Computed values

Task: estimate the r²SCAN+rVV10 result for rhombohedral InTe (#166) (T = 600 K).
Answer: lattice thermal conductivity within one 100 nm grain (a) 1.9 W/(m K), lattice thermal conductivity within one 100 nm grain (b) 1.9 W/(m K) and lattice thermal conductivity within one 100 nm grain (c) 0.37 W/(m K)

Q: What does r²SCAN give for Ga2(SeO3)3 (P63/m) (at 300 K)?
A: The lattice thermal conductivity within one 100 nm grain (a) is 2.2 W/(m K), the lattice thermal conductivity within one 100 nm grain (b) is 2.2 W/(m K) and the lattice thermal conductivity within one 100 nm grain (c) is 4.6 W/(m K).

Task: estimate the r²SCAN+U result for orthorhombic Sr4FeRuO8 (#65) (T = 300 K).
Answer: lattice thermal conductivity within one 100 nm grain (a) 3.2 W/(m K), lattice thermal conductivity within one 100 nm grain (b) 2.7 W/(m K) and lattice thermal conductivity within one 100 nm grain (c) 3.1 W/(m K)

Q: What does r²SCAN give for hexagonal Gd3NiAlS7 (#173) (T = 300 K)?
A: The lattice thermal conductivity within one 100 nm grain (a) is 1.0 W/(m K), the lattice thermal conductivity within one 100 nm grain (b) is 1.0 W/(m K) and the lattice thermal conductivity within one 100 nm grain (c) is 1.7 W/(m K).

Q: What does r²SCAN give for LiLuF4 (I41/a) (at 600 K)?
A: The lattice thermal conductivity within one 100 nm grain (a) is 2.1 W/(m K), the lattice thermal conductivity within one 100 nm grain (b) is 2.1 W/(m K) and the lattice thermal conductivity within one 100 nm grain (c) is 2.5 W/(m K).

Task: estimate the r²SCAN result for monoclinic CaP2N4 (#9) (T = 600 K).
Answer: lattice thermal conductivity within one 100 nm grain (a) 3.0 W/(m K), lattice thermal conductivity within one 100 nm grain (b) 2.8 W/(m K) and lattice thermal conductivity within one 100 nm grain (c) 3.9 W/(m K)

Task: estimate the r²SCAN result for monoclinic Sr5Si2N6 (#15) (T = 300 K).
Answer: lattice thermal conductivity within one 100 nm grain (a) 1.6 W/(m K), lattice thermal conductivity within one 100 nm grain (b) 1.3 W/(m K) and lattice thermal conductivity within one 100 nm grain (c) 1.3 W/(m K)

Task: estimate the r²SCAN+U result for trigonal CoTiTeO6 (#163) (T = 600 K).
Answer: lattice thermal conductivity within one 100 nm grain (a) 2.9 W/(m K), lattice thermal conductivity within one 100 nm grain (b) 2.9 W/(m K) and lattice thermal conductivity within one 100 nm grain (c) 2.4 W/(m K)

Q: What does r²SCAN+rVV10 give for trigonal Ca3Sb2 (#164) (T = 300 K)?
A: The lattice thermal conductivity within one 100 nm grain (a) is 1.3 W/(m K), the lattice thermal conductivity within one 100 nm grain (b) is 1.3 W/(m K) and the lattice thermal conductivity within one 100 nm grain (c) is 1.8 W/(m K).

Q: What does r²SCAN give for PbGaO(BO3) (Pnma) (at 300 K)?
A: The lattice thermal conductivity within one 100 nm grain (a) is 1.8 W/(m K), the lattice thermal conductivity within one 100 nm grain (b) is 3.2 W/(m K) and the lattice thermal conductivity within one 100 nm grain (c) is 2.1 W/(m K).

Q: What does r²SCAN+U give for infinite-layer SrFeO2 (P4/mmm) (at 300 K)?
A: The lattice thermal conductivity within one 100 nm grain (a) is 6.5 W/(m K), the lattice thermal conductivity within one 100 nm grain (b) is 6.5 W/(m K) and the lattice thermal conductivity within one 100 nm grain (c) is 4.1 W/(m K).

Task: estimate the r²SCAN result for orthorhombic Sm2TiO5 (T = 600 K).
Answer: lattice thermal conductivity within one 100 nm grain (a) 2.0 W/(m K), lattice thermal conductivity within one 100 nm grain (b) 3.8 W/(m K) and lattice thermal conductivity within one 100 nm grain (c) 2.1 W/(m K)

Task: estimate the r²SCAN result for tetragonal Ba9Ge4O (#87) (T = 300 K).
Answer: lattice thermal conductivity within one 100 nm grain (a) 0.36 W/(m K), lattice thermal conductivity within one 100 nm grain (b) 0.36 W/(m K) and lattice thermal conductivity within one 100 nm grain (c) 0.60 W/(m K)

Task: estimate the r²SCAN result for monoclinic Cu2CdSiTeS3 (#8) (T = 300 K).
Answer: lattice thermal conductivity within one 100 nm grain (a) 1.6 W/(m K), lattice thermal conductivity within one 100 nm grain (b) 1.6 W/(m K) and lattice thermal conductivity within one 100 nm grain (c) 1.4 W/(m K)

Q: What does r²SCAN give for tetragonal Zr2Pd2InBi (#122) (T = 600 K)?
A: The lattice thermal conductivity within one 100 nm grain (a) is 2.3 W/(m K), the lattice thermal conductivity within one 100 nm grain (b) is 2.3 W/(m K) and the lattice thermal conductivity within one 100 nm grain (c) is 2.2 W/(m K).

Task: estimate the r²SCAN result for monoclinic Sm2MoO6 (#15) (T = 300 K).
Answer: lattice thermal conductivity within one 100 nm grain (a) 2.1 W/(m K), lattice thermal conductivity within one 100 nm grain (b) 1.9 W/(m K) and lattice thermal conductivity within one 100 nm grain (c) 2.6 W/(m K)